Computed values

| compound | case | theory | remark | result |
|---|---|---|---|---|
| gas-phase dissociative electron attachment e⁻ + GaMe2(OSiH3) → GaMe2 + SiH3O⁻ | - | CCSD(T)//ωB97X-D3(BJ) | not checked against measurements | thermodynamic threshold energy at 0 K 1.81 eV |
| bare c(4×4)β-reconstructed GaAs(001) surface | reaction Ga(CH3)3(g) → Ga(CH3)2* + CH3* (dissociative adsorption) at the two atoms of one dimer (bare As and bare As), at the center dimer of a dimer block, 1.28 nm² supercell | RPBE//r²SCAN+rVV10 | not checked against measurements | adsorption energy before reaction (negative if bound) 0.21 eV; overall reaction energy, from the separated reactants to the product 0.13 eV |
| 180° wall between polar domains on the (11-20) plane of wurtzite ZnS | armchair-type inversion domain boundary, (0001) biaxial strain -2% | DFT-PBEsol | not checked against measurements | domain wall energy 214.5 mJ/m²; activation energy per unit area for moving the entire domain wall one step 160.4 mJ/m²; polarization difference across the domain wall 136.3 μC/cm2 |
| 2H-WS2 | point defect Pd_i | r²SCAN+rVV10 | - | Q_Bader(Pd), q = 0 0.17 e |